First-principles data

LuAl2 (space group Fd-3m, cubic), C interstitial (C_i) by RPBE (remark: not checked against measurements) → formation energy relative to the most stable C site in the extreme Al-rich limit, where a native defect has zero formation energy 0.00 eV, formation energy relative to the most stable C site in the extreme Lu-rich limit, where a native defect has zero formation energy 0.00 eV, E_f − E_f,min for C sites at mid-range chemical potentials 0.00 eV
AlMo3 (space group Pm-3n, cubic), off-center C on Mo's site by r²SCAN (remark: not checked against measurements) → formation energy relative to the most stable C site in the extreme Mo-rich limit, where a native defect has zero formation energy 1.94 eV, formation energy relative to the most stable C site in the extreme Al-rich limit, where a native defect has zero formation energy 1.25 eV, E_f − E_f,min for C sites at mid-range chemical potentials 1.60 eV